Computed values

crystal	symmetry	system	theory	remark	result
rutile MgF2	-	substitutional Bi impurity at the Mg site	r²SCAN with HSE06 band edges	spin-orbit coupling matters here, and is left out; an unsure finite-size correction; the carriers may be the host's own; a charge may not be stable; the host's gap may be too narrow	(2+/+) CTL above the VBM 0.60 eV; (2+/+) CTL below the CBM 8.86 eV
amorphous indium-zinc oxide (1:1 In:Zn)	-	O atom (bonded to 2 In and 2 Zn; to 1 In and 3 Zn without the defect; 2.38 Å from the defect) at interstitial H (charge -1; as H on metal; nearest metals Zn at 1.6 Å, In at 2.0 Å, Zn at 2.4 Å, Zn at 2.7 Å and Zn at 3.1 Å)	r²SCAN	not checked against measurements; a learned potential made the glass; usually not the lowest form at this charge; includes a lasting rearrangement of the glass; without the cell's charged background, about 0.2 eV higher per unit of positive charge; with the core hole its sign may differ	initial-state chemical shift of the O 1s binding energy from its mean in the defect-free film -0.09 eV; initial-state O 1s core-level shift (CLS) from the same atom's binding energy in the pristine structure -0.43 eV
zinc-blende GaAs	-	complex of a substitutional O impurity at the As site and a substitutional Si impurity at the Ga site, charge state +2, Cs symmetry	PBEsol at r²SCAN's lattice	-	d(O–Si) at the defect (64-atom host supercell, 1 k-point) 1.645 Å
metal-ferroelectric-metal stack of (111)-oriented Pca2_1 Hf0.5Zr0.5O2 and Rh(111) electrodes at zero bias	-	6 cation planes thick, ordered alloy, fcc Rh strained to fit the film, abrupt single-domain model, polarization counted from cubic fluorite, with 1/2 O added and 1/2 H added for each outermost cation at its top interface, polarized toward the top interface	PBEsol on r²SCAN+rVV10 geometries	not checked against measurements	out-of-plane electric field Ez inside the film (negative if antiparallel to P) 2.5 MV/cm
MgO	Fm-3m	Ga on Mg's site next to Ga on Mg's site, charge +1, spin 1/2, about C2v symmetry, nucleus: O with 1 Ga at 2.07 Å and 5 Mg at 2.09 to 2.13 Å, 2.07 Å from the atom with the most spin, mean of 2 alike	HSE	this charge is never the stable one	oxygen-17 hyperfine interaction tensor eigenvalue closest to zero -104 MHz; intermediate-magnitude principal value of the ¹⁷O hyperfine tensor -105 MHz; principal component of A(¹⁷O) with the largest absolute value -134 MHz; core-polarisation term of the isotropic ¹⁷O HFCC 5.81 MHz
the gas-phase oxidative addition Ru(CO)3 + HBr → RuHBr(CO)3	-	-	ωB97M-V//ωB97X-D3(BJ)	this method missed its lab check on transition metals' reaction enthalpies	heat of reaction ΔH at 298 K -234.7 kJ/mol; reaction Gibbs energy ΔrG at 100 °C and 1 bar -178.2 kJ/mol; reaction Gibbs energy ΔrG at 200 °C and 1 bar -162.5 kJ/mol; reaction Gibbs energy ΔrG at 300 °C and 1 bar -146.8 kJ/mol; reaction Gibbs energy ΔrG at 400 °C and 1 bar -131.1 kJ/mol
amorphous GeO2 network	-	one H2O molecule, bottleneck of one cell, d(center–nearest atom) = 2.01 Å in the unperturbed host, guest–host d_min = 1.93 Å for H···O	r²SCAN on r²SCAN+rVV10 geometries	not checked against measurements; a learned potential made the glass; one of the path's saddles is unconfirmed, so the barrier may be too low; a lower path may be missing	permeation barrier (highest point on the lowest-barrier path through the glass, relative to the free gas) 0.02 eV; diffusion barrier (highest point on the lowest-barrier path through the glass, relative to the lowest-energy site) 1.18 eV
LiTaO3	R3c, rhombohedral	(01-12)-oriented surface, LiNbO3-type structure, 18.7 Å slab, relaxed in the 1×1 cell, cut between atomic planes 1.03 Å apart, with Li outermost on one side and O on the other, on the side cut with Li outermost, for the Ta atom 1.89 Å below the outermost atom	r²SCAN	may depend on the slab's thickness	outward displacement from the ideal bulk position 0.15 Å; lateral displacement relative to the bulk-terminated position 0.05 Å; QTAIM atomic charge 2.93 e; d_min(Ta-O) 1.836 Å
rutile TiO2 codoped with 1 Gd_Ti and 1 F_O per 16 f.u.	-	stress-free monoclinic cell (Cm), most stable ordering examined, axes of the rutile prototype with a ≤ b, constant-strain values for one domain at 0 K	DFT-LDA	the same calculation in r2SCAN+rVV10 missed its lab check; the rutile cell can't hold a distortion that may lower it; the cell is polar, so this may be a frozen ferroelectric's response; undoped rutile TiO2 comes out much too soft	secant permittivity along c between ±1 MV/cm 218; polarization change ΔP along c under an applied field of 1 MV/cm 19.19 μC/cm2; volumetric capacitive energy density at 1 MV cm⁻¹ along c 9.31 J/cm³
silicon nitride wet-etch step in which H2O cleaves the Si-N bond of the model cluster SiF3-N(SiH3)2 in aqueous solution	-	associative pathway in pure water, 2 extra explicit H2O	B3LYP-D4/C-PCM	this method missed its lab check; ωB97M-V's Si-N barriers are far below those from measured etch rates	Gibbs free energy rise ΔG (25 °C, between the two barrier-defining points of ωB97M-V) 48.5 kJ/mol
reaction 1/2 [Cu(Me-amd)]2(g) + 1/2 B2H6(g) → Cu(s) + BH2N(C(CH3)(NCH3))(CH3)(g) + 1/2 H2(g)	-	Me-amd: N,N'-dimethylacetamidinate	rev-vdW-DF2	this method missed its lab check, putting depositions too far uphill	reaction energy (electronic) -1.13 eV; reaction free energy ΔG(T = 200 °C, pi = 1 bar for each gas) -1.57 eV; reaction free energy ΔG(T = 300 °C, pi = 1 bar for each gas) -1.65 eV; reaction free energy ΔG(T = 400 °C, pi = 1 bar for each gas) -1.73 eV
antiparallel bilayer of H-WTe2 on ZrS2 midway between AbC AcA and AbC BaB stacking	-	stacking notation starts at the bottom, capitals mark anions, common in-plane lattice imposed on the layers	optB86b-vdW	not checked against measurements; rough, as the gap is nearly or fully closed; sensitive to the choice of valence shells	energy relative to AbC AcA stacking 32.07 meV per unit cell; vdW gap d_vdW (atomic plane to atomic plane) 3.285 Å
isolated Cl atom adsorbed on bare α-SiO2(0001) terminated by Si–O–Si siloxane bridges	-	-	r²SCAN+rVV10	-	shortest adatom–O bond length at the global-minimum site 2.62 Å; height above the topmost atom of the clean surface at the most stable adsorption site 2.48 Å; Bader charge q in the most favorable site -0.05 e; abs(μ_spin) on the adatom (Hirshfeld, lowest site) 0.90 Bohr magnetons
β-Si3N4(0001) covered with NH2 (6.0 nm⁻²) and NH (6.0 nm⁻²)	-	gain peak (mostly the free N-H stretch of hydrogen-bonded NH2 bonded to Hf and Si) in the infrared difference spectrum (after less before, reacting groups only, field normal to the surface, 20 cm-1 line width) of the step N-HfCl2(NH2)* + NH3 → N-HfCl(NH2)2* + HCl (earlier: HfCl4 binds at N-H and loses Cl as HCl, then NH3 replaces the grafted group's Cl with NH2, releasing HCl), lateral cell size 1.5 nm²	r²SCAN+rVV10	not checked against measurements; the product may have lower forms	IR intensity gained per cell (single-line equivalent at equal height) 4.8 km/mol
the reaction SiH3N(CH3)2* → N(CH3)2* + SiH3* on Si-terminated PtSi(011) (axes b < a < c) precovered with 3.8 PF3 per nm²	-	1.58 nm² cell	optB88-vdW//rev-vdW-DF2	the same calculation in rev-vdW-DF2 missed its lab check on clean surfaces' barriers; the barrier may be far too high, as the path may not begin at the reactant's lowest pose; counts from the reactant's rearranged layer; the top may be too high, as its layer is in a higher form than the reactant's	change in transition-state energy from the clean surface, with both energies relative to the gas 0.60 eV
one Zr atom on a substrate-free 1T-HfSe2 single layer with an isolated Se vacancy in the upper atomic plane of Se	-	-	r²SCAN+rVV10	this method missed its lab check; may not be converged	transition-state energy for penetration relative to the free atom -2.77 eV; saddle-point energy for Zr permeation through the sheet, relative to bulk Zr 3.19 eV; energy change from an adatom on the pristine sheet to the transition state for crossing the sheet 1.71 eV
4H-SiC	P63mc, hexagonal	complex of a substitutional Be impurity at the Si site and the O interstitial, 4H polytype, charge 0, Cs symmetry, local vibrational mode: the highest of 2, shared by the defect's Be and O	HSE06 at r²SCAN's lattice	-	ω_harm (96-site cell, 1 k-point) 1112 1/cm
non-crystalline In–Ga–Zn oxide with [In]:[Ga]:[Zn] = 1:4:1	-	In atom (with a share of the trapped electrons; neighbours O at 2.07, 2.18, 2.34 and 2.47 Å; nearest metal Ga at 2.64 Å; 1.81 Å from the defect) at an O vacancy (charge 0; the missing O was bonded to 1 In, 1 Ga and 1 Zn; nearest metals Ga at 1.5 Å, In at 1.8 Å, Zn at 2.5 Å, Ga at 3.3 Å and Ga at 3.5 Å)	LAK on r²SCAN geometries	such values missed their lab check, which had only other elements; a learned potential made the glass	C_Q (e²qQ/h) of ¹¹⁵In -381 MHz; quadrupolar asymmetry 0.68
In2O3	Ia-3, cubic	C-type structure, [11-1] shear on the (011) plane, all other stress components zero	r²SCAN	this method missed its lab check; earlier instabilities weren't tested	ideal shear strength (first maximum of the true stress) 12.6 GPa
zinc-blende GaP	F-43m, cubic	substitutional Nb impurity at the Ga site, total magnetic moment 2 μB for q = 0 and 1 μB for q = -1	HSE	the spin is unsure	mass-weighted displacement ΔQ between charge states 0 and -1 0.97 amu^½ Å; largest atom displacement on changing charge state, 0/-1 0.04 Å
water-induced Si–O bond scission in aqueous Si(OH)2F-OSi(OH)3 (a molecular model of SiO2)	-	associative pathway in pure water, 2 extra explicit H2O	LC-ωPBE-D3(BJ)/SMD//B3LYP-D4	this method missed its lab check	G(reactant complex) − G(separated reactants) at 25 °C 6.5 kJ/mol; Gibbs free energy of the first transition state (Si-O bond formation) relative to the separated reactants at 25 °C 34.5 kJ/mol; Gibbs free energy of the first intermediate (adduct) relative to the separated reactants at 25 °C 31.6 kJ/mol; Gibbs free energy of the second intermediate (adduct) relative to the separated reactants at 25 °C 58.7 kJ/mol; relative free energy ΔG of the adduct INT3 at 25 °C with the separated reactants as reference 50.0 kJ/mol; ΔG(isolated reactants → Si–O cleavage TS4) at 25 °C 53.5 kJ/mol
monoclinic HfO2	-	complex of a substitutional In impurity at the Hf site and a substitutional Sn impurity at the Hf site, charge 0, spin 1/2, about C1 symmetry, nucleus: Hf with 7 O at 2.03 to 2.21 Å, 2.14 Å from the atom with the most spin	HSE	a lower, rearranged state exists; the isotropic part lacks core polarization	hafnium-177 hyperfine interaction tensor eigenvalue closest to zero -17.4 MHz; ¹⁷⁷Hf HFC principal value Aii (second largest in magnitude) -18.5 MHz; ¹⁷⁷Hf HFC principal value Aii (greatest in magnitude) -20.3 MHz
Al(N(CH3)2)2(EtC5H4) on an Al/Ru-terminated RuAl(110) slab	-	-	optB88-vdW//rev-vdW-DF2	the same calculation in rev-vdW-DF2 missed its lab check; an adsorbate's ring lies on the surface, and has nearly left its metal	adsorption energy (negative values indicate binding) -4.02 eV; formation energy relative to Al(s), CH4(g), NH3(g) and H2(g) 5.97 eV
the gas-phase protolysis Ti(CH3)Cl3 + HI → TiCl3I + CH4	-	-	ωB97X-D3(BJ)	-	singlet TS entropy relative to isolated reactants (T = 298 K, p = 1 bar) -150.9 J/(mol K); ZPE correction to the singlet barrier height measured from the isolated reactants 3.3 kJ/mol
gaseous MoH2(EtCp)(HCOO)	-	-	r²SCAN-D4//ωB97X-D3(BJ)	-	singlet–triplet splitting E(T) − E(S) 1.6 kJ/mol
dangling bond on nitrogen bridging two silicon atoms, with fluorine introduced, near the interface of a Si3N4 film on (001)-oriented Si	-	in the amorphous Si3N4, 0.4 Å away from interface 1	r²SCAN	one site in one model; the defect moves or rebonds away from this site; the site was built around H, so may be tight; a lower structure may be missing; its depth differs with its charge; not checked against measurements	binding energy of F relative to a free F atom (positive if bound), charge state 0 before and after binding 0.73 eV; fluorine binding energy referenced to the free atom for a Fermi level at the silicon valence band edge (positive when bound) 0.73 eV; binding energy relative to an isolated F atom with the Fermi level at Si midgap (positive = bound) 0.69 eV; binding energy Eb with respect to a free F atom (EF at the Si CBM, Eb > 0 if bound) 0.32 eV
AlN with dual cation substitution by Be (16.7%) and Zr (16.7%) in the layered-hexagonal (h-BN-type) phase, layers held planar	-	relaxed lattice parameters and positions (zero stress), one Al32Be8Zr8N48 SQS, no configurational averaging	r²SCAN	not checked against measurements	cell length a 3.313 Å; c-axis lattice constant 4.361 Å
reaction Al(CH3)3* → Al(CH3)2* + CH3* on Al-terminated θ-CuAl2(001) precovered with 2.2 Me-amd per nm²	-	1.83 nm² cell, Me-amd: N,N'-dimethylacetamidinate	RPBE//rev-vdW-DF2	the layer has a lower arrangement that the search missed; the reactant is unbound in this method, so this means little	activation barrier relative to the adsorbed reactant 0.43 eV
Ti-doped orthorhombic Pbcn HfO2 with 12.5% of cation sites doped	-	in-plane lattice fixed to the polar phase's (001) plane at -2% biaxial strain, most stable orientation of this phase, one Hf28Ti4O64 special quasirandom structure	r²SCAN+rVV10	-	V per cation 35.40 Å³; mean in-plane stress (tensile positive) -1.6 GPa
2H-AlN	-	complex of a substitutional Ti impurity at the Al site and the H interstitial, charge -1, Cs symmetry, atom: the defect's H, with 1 Ti and 2 Al as neighbours	r²SCAN	-	largest eigenvalue of the on-site force-constant matrix (all other atoms held fixed) 12.6 eV/Å²; intermediate principal value of the onsite force-constant tensor Φii (all other atoms clamped) 8.76 eV/Å²; on-site force constant along the softest direction (all other atoms fixed) 5.44 eV/Å²; harmonic ZPE(H) − ZPE(D) 83 meV
non-crystalline In–Ga–Zn oxide with [In]:[Ga]:[Zn] = 2:1:1	-	In atom (with a share of the trapped electrons; neighbours O at 2.10, 2.13, 2.25 and 2.35 Å; nearest metal Ga at 2.65 Å; 1.73 Å from the defect) at an O vacancy with one H 2.6 Å away (charge -1; as H on metal; the missing O was bonded to 1 In, 1 Ga and 2 Zn; the metals nearest to the vacant site are Ga at 1.6 Å, In at 1.7 Å, Zn at 2.2 Å, Zn at 2.3 Å and Zn at 3.6 Å)	r²SCAN ΔSCF	not checked against measurements; a learned potential made the glass; metals trap two of the electrons, and in HSE06 such forms are almost never as stable as charge +1; without the cell's charged background, about 0.2 eV higher per unit of positive charge	ΔBE(In 3d) relative to the In mean in the defect-free film -0.31 eV
diamond (C)	-	substitutional Sc impurity, total magnetic moment 0 μB for q = +1 and 1 μB for q = 0	DD-r²SCAN	the spin is unsure; may be a broken-symmetry spin state; from an extrapolated curve; such barriers missed their lab check, and real ones can be far lower	classical hole capture barrier at charge 0 from the configuration coordinate diagram 1.66 eV